DFT results

## bare W(110) slab, bis(cyclopentadienyl)dimethylhafnium adsorbed on a full inhibitor layer of butanethiol (bound by BuSH → C4H9S* + ½ H2; 6.1 per nm²), A = 1.48 nm² per cell
r2SCAN+rVV10 results
shortest distance from the molecule's Hf to an inhibitor's H: 3.49 Å
height of the precursor's Hf above the undisturbed layer's top heavy atom: 4.2 Å
net Bader charge of the adsorbed molecule: 0.01 e

## bare Mo(110) slab, reaction MoO2Cl2 → MoO2Cl2* (between the inhibitors) at a full inhibitor layer of hexanethiol (bound by HexSH → C6H13S* + ½ H2; 5.9 per nm²), A = 1.54 nm² per cell
rev-vdW-DF2//r2SCAN+rVV10 results
remark: not checked against measurements; other bonds change too; the inhibitors move aside, over an unknown barrier
reaction energy (from the separated reactants to the adsorbed products): -2.45 eV

## bare TiN(100), reaction [C6H5O]* + Ru(tmm)(CO)3 → [C6H5O]Ru(tmm)(CO)2* + CO (Ru(tmm)(CO)3 = tricarbonyl(trimethylenemethane)ruthenium) at a full inhibitor layer of phenol (bound by phenol → C6H5O* + ½ H2; 5.6 per nm²), 1.78 nm² cell, gas at 10 Pa
transition-state theory on optB88-vdW//r2SCAN+rVV10 results
remark: not checked against measurements; from a constrained structure, not a true saddle; other bonds change too; with estimated vibrations
log10 of the rate constant of the reaction from the adsorbed state in s⁻¹ (250 °C): -102.2

## bare cubic TaN(100), distorted, inhibitor layer of aniline (bound by aniline → C6H6N* + ½ H2), 1.54 nm² cell
optB88-vdW//r2SCAN+rVV10 results
remark: r2SCAN+rVV10 missed its lab check on layers' densities and losses; its electronic state is in doubt
reaction energy per added molecule (from 0 to 0.6 per nm²): -1.74 eV

## low-cristobalite SiO2(101) carrying 4.9 Si-H moieties per nm², bis(ethylbenzene)molybdenum adsorbed, A = 1.63 nm² per cell
r2SCAN+rVV10 results
shortest distance from the molecule's H to the surface's Si: 3.15 Å
net Bader charge of the adsorbed molecule: 0.01 e

## bare Cu(111), reaction Ru(tmm)(CO)3 → Ru(tmm)(CO)2* + CO* (Ru(tmm)(CO)3 = tricarbonyl(trimethylenemethane)ruthenium) at a full inhibitor layer of imidazole (bound by imidazole → C3H3N2* + ½ H2; 6.1 per nm²), less one molecule per cell,, 1.48 nm² cell
r2SCAN+rVV10 results
remark: not checked against measurements; an unconfirmed saddle
transition-state energy (relative to the separated reactants): 1.47 eV
activation barrier (from the adsorbed state): 2.06 eV
shift of the transition-state energy by the inhibitor (inhibited less uninhibited surface, each at its best site): 2.09 eV

## amorphous Si3N4 with 4.3×10¹⁴ cm⁻² NH2 and 4.3×10¹⁴ cm⁻² NH, bis(ethylcyclopentadienyl)ruthenium adsorbed on a full inhibitor layer of 1,2-ethanedithiol (bound by ethanedithiol + NH2* → C2H5S2* + NH3; 3.4 per nm²), less one molecule per cell,, A = 1.16 nm² per cell
transition-state theory on optB88-vdW//r2SCAN+rVV10 results
remark: not checked against measurements; one patch of a glass that a learned potential made; the reference layer relaxed to a lower form; the slab has a lower form; with estimated vibrations
Arrhenius activation energy of molecular desorption (250 °C): 0.99 eV
log10 of the rate constant of molecular desorption in s⁻¹ (150 °C): 6.4
log10 of the rate constant of molecular desorption in s⁻¹ (250 °C): 8.7
log10 of the rate constant of molecular desorption in s⁻¹ (350 °C): 10.2

## bare Ru(0001) slab, reaction Ru(EtCp)2 → C14H17Ru* + H* (by C-H scission; Ru(EtCp)2 = bis(ethylcyclopentadienyl)ruthenium) at a full inhibitor layer of (dimethylamino)dimethyl(3,3,3-trifluoropropyl)silane (bound by SiMe2(C2H4CF3)(NMe2) → SiC7H15NF3* + ½ H2; 1.9 per nm²), less one molecule per cell,, A = 1.57 nm² per cell
rev-vdW-DF2//r2SCAN+rVV10 results
remark: not checked against measurements
reaction energy (from the separated reactants to the adsorbed products): -1.21 eV